First-principles data

When the etch step (*Ge)GeF3 + HF(g) + H2O(g) → *GeH + GeF4(g) + H2O(g) (HF breaking the last Ge-Ge back bond, with H2O as the proton's relay; once the site has reacted with 2 HF) on Si$_{0.5}$Ge$_{0.5}$(100)-(2×1) surface, each dimer atom capped by one H (surface unit cell of 1.22 nm²) is calculated with ωB97M-V//r2SCAN+rVV10 (remark: not checked against measurements; one random arrangement of the alloy), the initial-state coadsorption energy E$_{coads}$ for both molecules (negative values indicate binding) is -0.93 eV, the ΔE$_{r}$ from isolated reactants to desorbed products is 0.42 eV, the energy of reaction from the isolated reactants to the adsorbed products, without desorption is 0.40 eV and the total desorption energy of both gaseous products is 0.02 eV. When the etch step (*Ge)3GeH + HF(g) + HF(g) → (*Ge)3GeF + HF(g) + H2(g) (HF replacing H, with a second HF as the proton's relay) on H-terminated Ge(111) (one H per surface Ge atom) (1.25 nm² supercell) is calculated with HSE06-D3(BJ)//r2SCAN+rVV10 with a CCSD(T) cluster correction (remark: not checked against measurements), the E(slab with both reactants co-adsorbed) − E(slab) − ΣE(isolated molecules) is -0.39 eV, the relative energy of the separated products (separated reactants = 0) is -0.24 eV, the ΔE$_{rxn}$ from isolated reactants to adsorbed products (before desorption) is -0.67 eV and the total desorption energy of the two gaseous products is 0.43 eV. When the etch step (*O)2Si(OH)2 + H2O(g) + H2O(g) → (*O)Si(OH)3 + *OH + H2O(g) (H2O breaking the Si-O back bond, with a second H2O as the proton's relay) on (0001)-oriented α-quartz (SiO$_{2}$) with 9.7 × 10¹⁴ geminal surface hydroxyls per cm² (1.44 nm² supercell) is calculated with HSE06-D3(BJ)//r2SCAN+rVV10 (remark: not checked against measurements), the E(slab with both reactants co-adsorbed) − E(slab) − ΣE(isolated molecules) is -1.09 eV, the relative energy of the separated products (separated reactants = 0) is 0.94 eV, the reaction energy from separated reactants to separated products at the most favorable site found is 0.19 eV and the ΔE$_{rxn}$ from isolated reactants to adsorbed products (before desorption) is 0.35 eV. When the etch step (*Si)SiBr3 + HF(g) + H2O(g) → *SiH + H2O(g) + SiBr3F(g) (HF breaking the last Si-Si back bond, with H2O as the proton's relay) on Si(111) with one H on each top Si atom (surface unit cell of 1.15 nm²) is calculated with RPBE//r2SCAN+rVV10 (remark: not checked against measurements), the initial-state coadsorption energy E$_{coads}$ for both molecules (negative values indicate binding) is -0.30 eV, the ΔE$_{r}$ from isolated reactants to desorbed products is -1.45 eV, the energy of reaction from the isolated reactants to the adsorbed products, without desorption is -1.25 eV and the total desorption energy of both gaseous products is -0.20 eV. We ran RPBE//r2SCAN+rVV10 on the etch step (*N)SiF3 + HF(g) + H2O(g) → *NH + H2O(g) + SiF4(g) (HF breaking the last Si-N back bond, with H2O as the proton's relay; once the site has reacted with 2 HF) on OH/NH-terminated β-Si$_{3}$N$_{4}$(0001) (6.0 OH/nm², 6.0 NH/nm²) (1.50 nm² supercell) (remark: not checked against measurements; the surface is metastable, as it has a lower form) and found that its E(slab with both reactants co-adsorbed) − E(slab) − ΣE(isolated molecules) is -0.52 eV, its relative energy of the separated products (separated reactants = 0) is -1.26 eV, its ΔE$_{rxn}$ from isolated reactants to adsorbed products (before desorption) is -1.26 eV and its total desorption energy of the two gaseous products is -0.01 eV. We ran HSE06-D3(BJ)//r2SCAN+rVV10 on the etch step *HfCl2 + *O + HF(g) + H2O(g) → *HfCl2-F + *O-H + H2O(g) (HF splitting its H-F bond over HfCl2 and O, with H2O as the proton's relay) on monoclinic HfO$_{2}$($\bar{1}$11) after chlorination, carrying 2.3 terminal Cl/nm² and 6.9 bridging Cl/nm² (at a site where one Hf atom starts bonded to O at 1.98, O at 2.03, O at 2.06, O at 2.17, O at 2.31, Cl at 2.42, Cl at 2.73 Å, 1.31 nm² cell) (remark: not checked against measurements; includes the strain of a crowded layer) and found that its initial-state coadsorption energy E$_{coads}$ for both molecules (negative values indicate binding) is -0.82 eV, its ΔE$_{r}$ from isolated reactants to desorbed products is 1.11 eV, its reaction energy from the separated reactants to the separated products, at the best site found is -1.02 eV and its energy of reaction from the isolated reactants to the adsorbed products, without desorption is 0.41 eV. We ran rev-vdW-DF2//r2SCAN+rVV10 on the etch step *Al + *OH + HF(g) + H2O(g) → *Al-F + H2O(g) + H2O(g) (HF turning OH into H2O, with H2O as the proton's relay) on amorphous Al2O3 with 7.2 OH per nm² (1.11 nm² cell) (remark: not checked against measurements; one patch of a glass that a learned potential made; the surface is metastable, as it has a lower form) and found that its initial-state coadsorption energy E$_{coads}$ for both molecules (negative values indicate binding) is -1.51 eV, its ΔE$_{r}$ from isolated reactants to desorbed products is -0.49 eV, its reaction energy from the separated reactants to the separated products, at the best site found is -0.68 eV and its energy of reaction from the isolated reactants to the adsorbed products, without desorption is -1.42 eV.